With r2SCAN meta-GGA, we obtain for Mg14SiBi (P-6m2) a plasma frequency of 4.82 eV, a rms Fermi velocity of 7.20 ×10⁵ m/s, a resistivity times mean free path of 16.2 ×10⁻¹⁶ Ω m², a lowest plasma frequency of 4.36 eV, a highest plasma frequency of 5.62 eV and a resistivity times mean free path along best axis of 12.6 ×10⁻¹⁶ Ω m². With r²SCAN shifted to the HSE06 gap, we obtain for Lu2CaO4 (Cmcm) an onset of direct absorption at 1 per μm of 5.31 eV, a calculated onset above band gap of 0.56 eV, an onset of direct absorption at 10 per μm of 5.80 eV, a direct absorption at 589 nm of 0.00 per μm and an efficiency of an ideal solar cell 0.5 μm thick by direct absorption of 0.0 %. Calculations on laihunite (Fe3Si2O8) with r²SCAN+U yield a largest spin moment within a sphere of 3.98 μB, a mean spin splitting in the top 1 eV of filled states of 0.007 eV, a mean spin splitting in the bottom 1 eV of empty states of 0.006 eV and a best other order less best altermagnet of 3.8 meV per magnetic atom. Calculations on Al3IrLa3Ge2 (P-62m) with r2SCAN meta-GGA yield a quadrupole coupling size (Al) of 11.1 MHz, a highest NQR line (Al) of 3.31 MHz, a field gradient Vzz (Ge) of -13.9 ×10²¹ V/m², a field gradient's asymmetry (Ge) of 0.00, a quadrupole coupling size (Ge) of 65.8 MHz and a highest NQR line (Ge) of 11.0 MHz. Calculations on AgFe(SeO3)2 (Pna21) with r²SCAN+U yield a nearest neighbours (Se–O) of 1.69 Å, a nearest neighbours (Fe–O) of 1.99 Å and a nearest neighbours (Ag–O) of 2.42 Å. Calculations on Sn4Zn4La3 (C2/m) with r2SCAN meta-GGA yield a reflectance (450 nm) of 53 %, a reflectance (550 nm) of 51 %, a reflectance (633 nm) of 51 % and a reflectance (650 nm) of 52 %. Calculations on CuLa2N2F2 (I4/mmm) with r2SCAN meta-GGA yield a nearest neighbours (Cu–N) of 2.00 Å, a nearest neighbours (La–N) of 2.57 Å and a nearest neighbours (La–F) of 2.59 Å. With r2SCAN meta-GGA, we obtain for Y5Ge2Bi (I4/mcm) a field gradient Vzz (Ge) of -2.85 ×10²¹ V/m², a field gradient's asymmetry (Ge) of 0.57, a quadrupole coupling size (Ge) of 13.5 MHz, a highest NQR line (Ge) of 2.19 MHz, a field gradient Vzz (Bi) of 2.20 ×10²¹ V/m² and a field gradient's asymmetry (Bi) of 0.00. Calculations on Mg2ZrIr3 (Cmmm) with r2SCAN meta-GGA yield an electrons per atom (filled shells, Zr 4d) of 3.1, a band centre from the Fermi level (filled shells, Zr 4d) of -3.14 eV, an electrons per atom (filled shells, Ir 5d) of 8.3 and a band centre from the Fermi level (filled shells, Ir 5d) of -2.55 eV. Calculations on PdNa2O2 (Cmc21) with r2SCAN meta-GGA yield an electron mass (along a) of 0.72 m_e, an electron mass (along b) of 5.2 m_e and an electron mass (along c) of 8.3 m_e. With r²SCAN shifted to the HSE06 gap, we obtain for bismuth indate (BiInO3) (C2/c) a refractive index at long wavelengths of 2.19, an electronic permittivity of 4.78, a refractive index at 589 nm of 2.26, a birefringence at long wavelengths of 0.061, a birefringence at 589 nm of 0.075 and a Abbe number of 23. Calculations on Pd6MnCr (P4/mmm) with r2SCAN meta-GGA yield a log moment slope with log volume of 0.46 and a hydrostatic bulk modulus of 164 GPa.